{"compound": "rhombohedral Mg3As2Te2Se4", "space_group": "R-3m", "method": "r2SCAN+rVV10", "E_f [eV/atom]": -0.80}
{"compound": "orthorhombic Sr9As4O3", "space_group": "Cmc2_1", "system": "NM calculation", "method": "r2SCANh", "computed energy band gap [eV]": 2.09}
{"compound": "triclinic Rb3Ba2W2O8(AsO4)", "space_group": "P-1", "method": "r2SCAN0", "computed minimum direct energy gap [eV]": 6.33, "density ρ [g/cm^3]": 4.70, "decomposition energy ΔEd (compound minus competing phases) [meV atom⁻¹]": 35}
{"compound": "trigonal BeGaAsTe", "space_group": "P3m1", "method": "r2SCAN+rVV10", "ε(0)": 10.4}
{"compound": "tetragonal Be7SiN6", "space_group": "P-4m2", "system": "(100)-oriented surface", "method": "DFT-r2SCAN", "E_surf [J/m^2]": 2.13}
{"compound": "rhombohedral ordered Hf0.75Ti0.25SnO3", "space_group": "R-3", "method": "MPB, on r2SCAN with the gap of HSE06", "smallest distance between the centers of two waveguides for 532 nm light [nm]": 777}
{"compound": "Zr2TaNb6Pb", "space_group": "P4/mmm", "method": "isotropic Eliashberg theory in r2SCAN", "isotropic Migdal–Eliashberg critical temperature [K]": 10.5}
{"compound": "Cu2BeSiSe4", "space_group": "I-4", "method": "DFT-HSE06", "computed minimum direct energy gap [eV]": 2.37}
{"compound": "rhombohedral Sr4O3", "space_group": "R-3m", "system": "spin-orbit: if heavy", "method": "DFT-r2SCAN", "phonon-limited electrical resistivity at 300 K in the lowest-resistivity direction [μΩ-cm]": 44.02, "ratio of the resistivity along the least conductive direction to that along the most conductive": 10.82, "phonon contribution to the resistivity at 77 K from Ziman's formula with the r2SCAN functional and any spin-orbit coupling (SOC) correction [μΩ-cm]": 8.40, "phonon-limited TCR at 300 K (r2SCAN, including any SOC correction) [% per K]": 0.380, "Drude momentum relaxation time of electrons at 300 K in r2SCAN, with any spin-orbit coupling correction included [fs]": 25.0, "plasma frequency (r2SCAN, with any SOC correction) [eV]": 1.76}
{"compound": "tetragonal TiTa4Fe6Sb5", "space_group": "I-4", "system": "double counting: fixed, bands: r2scan, kelvin: 600", "method": "r2SCAN+DMFT at 600 K with a fixed double counting", "sensitivity of the electrical resistivity to a factor-of-ten decrease in the assumed scattering rate [%]": 9, "κel (DMFT, PM phase, T = 600 K) [W/m-K]": 0.2}
{"compound": "Au3Be4", "space_group": "R-3", "method": "revTPSS", "volume per atom [A^3/atom]": 12.1}
{"compound": "Li3(O2)F", "space_group": "R-3m", "method": "rev-vdW-DF2", "computed energy band gap [eV]": 2.51}